Task: estimate the DFT-PBEsol result for a two-dimensional crystal of GeMoO3.
Answer: vacuum work function 4.85 eV

Q: What does DFT-PBEsol give for Al4PN2Sb (Pmm2)?
A: The formation energy from the elements is -0.55 eV per atom.

Task: estimate the PBE+D3(BJ) result for CaMgNH (I41md) (+1.5% biaxial strain in the (100) plane).
Answer: strain energy 2.668 meV per atom and mean biaxial stress (tension positive) 2.229 GPa

Q: What does DFT-PBEsol give for Ba2TiSnO6 (P4/mmm)?
A: The formation energy from the elements is -2.76 eV per atom.

Task: estimate the DFT-PBEsol result for CdHF (F-43m).
Answer: static dielectric constant ε0 20.6

Q: What does DFT-PBE give for MgSnSb2 (Ima2)?
A: The formation energy from the elements is -0.05 eV per atom.

Task: estimate the LAK result for Ni2OS (P-6m2) (at 10 GPa).
Answer: average DOS within approximately ±0.2 eV of the Fermi level 0.549 states/eV per atom and average Fermi velocity 2.494 10⁵ m/s

Q: What does DFT (LDA) give for InGaAl2O6 (R3) (+1.6% biaxial strain in the (0001) plane, other dimensions held)?
A: The calculated minimum direct band gap is 2.636 eV.